RPBE gives Ir on Pd(110) in pseudomorphic registry (remark: the same calculation in r2SCAN+rVV10 missed its lab check on wetting; the slab's magnetism may be an artefact) a layer 2 addition energy per atom, relative to the equilibrium bulk metal of -0.24 eV.
RPBE gives Fe on Ir(111) in pseudomorphic registry (remark: the same calculation in r2SCAN+rVV10 missed its lab check on wetting; a layer relaxed to another structure in this method) a layer 2 addition energy per atom, relative to the equilibrium bulk metal of 0.04 eV and a layer 3 addition energy per atom, relative to the equilibrium bulk metal of 0.16 eV.
RPBE predicts that pseudomorphic Ti on Pd(100) (remark: the same calculation in r2SCAN+rVV10 missed its lab check on wetting; the slab's magnetism may be an artefact) has a layer 2 addition energy per atom, relative to the equilibrium bulk metal of -0.33 eV.
RPBE predicts that pseudomorphic Cu on Ag(110) (remark: the same calculation in r2SCAN+rVV10 missed its lab check on wetting; two layers have merged into one denser, buckled layer) has a layer 2 addition energy per atom, relative to the equilibrium bulk metal of 0.28 eV and a layer 3 addition energy per atom, relative to the equilibrium bulk metal of -0.01 eV.
r²SCAN+rVV10 predicts that Ru on Pd(111) in pseudomorphic registry (remark: this method missed its lab check on wetting; the program warned about an electronic state; the slab's magnetism may be an artefact) has a layer 2 addition energy per atom, relative to the equilibrium bulk metal of -0.24 eV and a layer 3 addition energy per atom, relative to the equilibrium bulk metal of -0.03 eV.
RPBE gives pseudomorphic Ir on Au(110) (remark: the same calculation in r2SCAN+rVV10 missed its lab check on wetting; two layers have merged into one denser, buckled layer; includes a change of the substrate itself; a form with a torn or sheared substrate is lower) a layer 2 addition energy per atom, relative to the equilibrium bulk metal of 0.12 eV.
RPBE predicts that Co on Pd(100) in pseudomorphic registry (remark: the same calculation in r2SCAN+rVV10 missed its lab check on wetting; the slab's magnetism may be an artefact) has a layer 2 addition energy per atom, relative to the equilibrium bulk metal of -0.04 eV, a layer 3 addition energy per atom, relative to the equilibrium bulk metal of 0.15 eV and an energy per atom to bury the first monolayer beneath the top substrate layer of -0.61 eV.
rev-vdW-DF2 predicts that pseudomorphic V on Au(100) (remark: the same calculation in r2SCAN+rVV10 missed its lab check on wetting; a layer relaxed to another structure in this method) has a layer 2 addition energy per atom, relative to the equilibrium bulk metal of -0.30 eV and a layer 3 addition energy per atom, relative to the equilibrium bulk metal of -0.19 eV.
rev-vdW-DF2 gives Nb on Re(0001) in pseudomorphic registry (remark: the same calculation in r2SCAN+rVV10 missed its lab check on wetting; a layer relaxed to another structure in this method) a layer 2 addition energy per atom, relative to the equilibrium bulk metal of 0.25 eV and a layer 3 addition energy per atom, relative to the equilibrium bulk metal of 0.25 eV.
RPBE gives Rh on Pd(100) in pseudomorphic registry (remark: the same calculation in r2SCAN+rVV10 missed its lab check on wetting; the slab's magnetism may be an artefact) a layer 2 addition energy per atom, relative to the equilibrium bulk metal of -0.05 eV, a layer 3 addition energy per atom, relative to the equilibrium bulk metal of 0.00 eV and an energy per atom to bury the first monolayer beneath the top substrate layer of -0.41 eV.
r²SCAN+rVV10 predicts that pseudomorphic Re on clean cubic TaN(100) (remark: this method missed its lab check on wetting; depends on the slab's thickness, as the crystal is unstable; includes a change of the substrate itself; a form with a torn or sheared substrate is lower; a soft, vacancy-free slab, unlike the real crystal; the slab's layers can slide, which moves energies by 0.2 eV) has a layer 2 addition energy per atom, relative to the equilibrium bulk metal of -0.41 eV.
r²SCAN+rVV10 predicts that pseudomorphic Zn on V(110) (remark: this method missed its lab check on wetting; the slab's magnetism may be an artefact) has a layer 2 addition energy per atom, relative to the equilibrium bulk metal of -0.11 eV, a layer 3 addition energy per atom, relative to the equilibrium bulk metal of 0.00 eV and an energy per atom to bury the first monolayer beneath the top substrate layer of 0.87 eV.